First-principles data

* GaN, iron–aluminum complex (Fe$_{\mathrm{Ga}}$–Al$_{\mathrm{Ga}}$), charge 0, spin 5/2, about C1 symmetry, nucleus: Ga with 4 N at 1.95 Å, 3.2 Å from the atom with the most spin: hybrid DFT (HSE06) (remark: the isotropic part lacks core polarization) principal ⁶⁹Ga hyperfine value (smallest in size) 5.05 MHz, principal ⁶⁹Ga hyperfine value (middle in size) 5.82 MHz, principal ⁶⁹Ga hyperfine value (largest in size) 8.26 MHz